Compound, Symmetry, Case, Functional, Remark, Result
ordered Cd0.5Mg0.5Cl2, C2/m, "2D sheet, 5 layers", PBE0, -, conduction band minimum below the vacuum level 3.08 eV
ScBiAl2O6, R3, "neutral scandium vacancy (V_Sc), 40-atom cell, from the pure elements", DFT-LDA, doubtful: it includes the strain energy of another functional's geometry, formation enthalpy 12.40 eV